First-principles data

[DFT (r2SCAN)] ZrTi₄N [C2/c, no. 15], isolated Y solute atom: dissolution energy of yttrium = 0.75 eV, enthalpy of solution of Y at saturation = 0.75 eV, Y-induced volume change per dopant atom = 4.9 Å^3
[DFT (r2SCAN)] V5SiC2 [I4/mcm], dilute Y solute: dissolution energy of yttrium = 2.83 eV, enthalpy of solution of Y at saturation = 3.39 eV, Y-induced volume change per dopant atom = 12.4 Å^3
[DFT (r2SCAN)] eta-Hf₃N₂ [R3̄m, no. 166], isolated Y solute atom: dissolution energy of yttrium = -0.13 eV, enthalpy of solution of Y at saturation = 0.24 eV, Y-induced volume change per dopant atom = 5.2 Å^3
[DFT (r2SCAN)] Ti₂Si [I4/mcm, no. 140], isolated Y solute atom: dissolution energy of yttrium = 1.70 eV, enthalpy of solution of Y at saturation = 1.79 eV, Y-induced volume change per dopant atom = 11.8 Å^3
[DFT (r2SCAN)] ZrTi2C2 [R-3m], dilute Y solute: dissolution energy of yttrium = 0.76 eV, enthalpy of solution of Y at saturation = 0.76 eV, Y-induced volume change per dopant atom = 9.1 Å^3
[DFT (r2SCAN)] HfZr₅N₅ [C2/m, no. 12], isolated Y solute atom: dissolution energy of yttrium = -0.23 eV, enthalpy of solution of Y at saturation = 0.09 eV, Y-induced volume change per dopant atom = 5.5 Å^3
[DFT (r2SCAN)] Zr₂Si [I4/mcm, no. 140], isolated Y solute atom: dissolution energy of yttrium = 0.63 eV, enthalpy of solution of Y at saturation = 0.75 eV, Y-induced volume change per dopant atom = 6.6 Å^3, Y–vacancy binding energy = 0.26 eV